{"formula": "cubic BaCd4La", "sg": "F-43m, No. 216", "xc": "AM05", "remark": "doubtful: it includes the strain energy of another functional's geometry", "heat of formation [eV per atom]": -0.31}
{"formula": "wurtzite ZnS", "case": "initialized in the wurtzite phase", "xc": "rev-vdW-DF2", "remark": "doubtful: it includes the strain energy of another functional's geometry", "heat of formation [eV per atom]": -0.92, "experiment": "ZnS (F-43m): formation enthalpy = -205.98 kJ/mol (298 K, more stable of two crystalline forms)"}
{"formula": "LiPdAl2", "sg": "Fm-3m", "xc": "PBE", "heat of formation [eV per atom]": -0.61}
{"formula": "tetragonal KLaZr2O6", "sg": "P4/mmm, No. 123", "xc": "PBEsol", "heat of formation [eV per atom]": -3.30}
{"formula": "Ag3In", "sg": "P-6m2", "xc": "LDA", "remark": "doubtful: it includes the strain energy of another functional's geometry", "heat of formation [eV per atom]": 0.09}
{"formula": "monoclinic WMoO5", "sg": "C2/m, No. 12", "case": "C2/m configuration, 71% heteroatomic pairs", "xc": "r2SCAN", "remark": "doubtful: it includes the strain energy of another functional's geometry", "heat of formation [eV per atom]": -2.17}
{"formula": "monoclinic TiVMoSi6", "sg": "P2, No. 3", "xc": "LDA", "remark": "doubtful: it includes the strain energy of another functional's geometry", "heat of formation [eV per atom]": -0.59}
{"formula": "trigonal Mg2Hg4S3Te3", "sg": "P3m1, No. 156", "xc": "PBEsol", "heat of formation [eV per atom]": -0.46}
{"formula": "trigonal Cs2NbF6", "sg": "P-3m1, No. 164", "xc": "PBEsol", "heat of formation [eV per atom]": -2.99}
{"formula": "tetragonal MgGe2O3", "sg": "P4mm, No. 99", "xc": "SevenNet-l3i5 (machine-learned potential)", "remark": "doubtful: it includes the strain energy of another functional's geometry", "heat of formation [eV per atom]": -1.42}
{"formula": "orthorhombic Sr2OI2", "sg": "Cmmm, No. 65", "xc": "r²SCAN+D3(BJ)", "remark": "doubtful: it includes the strain energy of another functional's geometry", "heat of formation [eV per atom]": -2.36}
{"formula": "hexagonal WMoTe4", "sg": "P-6m2, No. 187", "xc": "rSCAN", "remark": "doubtful: it includes the strain energy of another functional's geometry", "heat of formation [eV per atom]": -0.21}
{"formula": "cubic Hf3TiN4", "sg": "Pm-3m, No. 221", "xc": "PBEsol", "heat of formation [eV per atom]": -1.87}
{"formula": "paraelectric LiNbO3", "sg": "R-3c, No. 167", "xc": "PBEsol", "remark": "doubtful: it includes the strain energy of another functional's geometry", "heat of formation [eV per atom]": -2.61, "experiment": "LiNbO3 (R3c): formation enthalpy = -1338 kJ/mol"}
{"formula": "orthorhombic Hf2ZrNbO8", "sg": "Pmm2, No. 25", "xc": "PBEsol", "heat of formation [eV per atom]": -3.32}
{"formula": "monoclinic HgZn4S3Se2", "sg": "Cm, No. 8", "xc": "PET-MAD-S 1.6 (machine-learned potential)", "heat of formation [eV per atom]": -0.78}
{"formula": "tetragonal HfCoGa5", "sg": "P4/mmm, No. 123", "xc": "r2SCAN", "remark": "doubtful: it includes the strain energy of another functional's geometry", "heat of formation [eV per atom]": -0.35}
{"formula": "LiBO2", "sg": "P3m1", "xc": "LDA", "heat of formation [eV per atom]": -2.40, "experiment": "LiBO2 (P21/c): formation enthalpy = -1032.2 kJ/mol (298.15 K)"}
{"formula": "tetragonal Sr2RuTiO6", "sg": "P4/mmm, No. 123", "xc": "MACE-MPA-0 (machine-learned potential)", "heat of formation [eV per atom]": -2.60}
{"formula": "cubic Tl2OsBr6", "sg": "Fm-3m, No. 225", "xc": "MACE-MPA-0 (machine-learned potential)", "heat of formation [eV per atom]": -0.66}
{"formula": "trigonal Y2Bi2SbCl", "sg": "P3m1, No. 156", "xc": "r²SCAN+D3(BJ)", "heat of formation [eV per atom]": -0.70}
{"formula": "monoclinic GaB3N2P2", "sg": "Cm, No. 8", "xc": "PBE+D3(BJ)", "heat of formation [eV per atom]": -0.24}
{"formula": "cubic Mn2Ta2O7", "sg": "Fd-3m, No. 227", "case": "ferromagnetic order", "xc": "PBE", "heat of formation [eV per atom]": -2.18}
{"formula": "hexagonal In5C3N", "sg": "P63mc, No. 186", "xc": "PBEsol", "heat of formation [eV per atom]": 0.78}
{"formula": "orthorhombic Ca2NbSnO6", "sg": "Pmm2, No. 25", "xc": "WC", "remark": "doubtful: it includes the strain energy of another functional's geometry", "heat of formation [eV per atom]": -2.52}
{"formula": "Mn5Pt2Pd3", "sg": "P2/m", "xc": "r2SCAN", "remark": "doubtful: it includes the strain energy of another functional's geometry", "heat of formation [eV per atom]": -0.58}
{"formula": "trigonal PdPtSbAs", "sg": "P3m1, No. 156", "xc": "PBE", "heat of formation [eV per atom]": -0.34}
{"formula": "monoclinic TiZrO4", "sg": "Pc, No. 7", "xc": "RPBE", "remark": "doubtful: it includes the strain energy of another functional's geometry", "heat of formation [eV per atom]": -3.01, "experiment": "TiZrO4 (Pbcn): formation enthalpy = -2024.1 kJ/mol (298 K)"}
{"formula": "In2AlAs2Sb", "sg": "Imm2", "xc": "PBE+D3", "heat of formation [eV per atom]": -0.22}
{"formula": "WSSe", "sg": "Imm2", "xc": "PBE", "remark": "doubtful: it includes the strain energy of another functional's geometry", "heat of formation [eV per atom]": -0.71}
{"formula": "monoclinic InAlO3", "sg": "C2/m, No. 12", "xc": "PBE", "remark": "doubtful: it includes the strain energy of another functional's geometry", "heat of formation [eV per atom]": -2.13}
{"formula": "orthorhombic BPTe4", "sg": "I222, No. 23", "xc": "r²SCAN+D3(BJ)", "remark": "doubtful: it includes the strain energy of another functional's geometry", "heat of formation [eV per atom]": 0.28}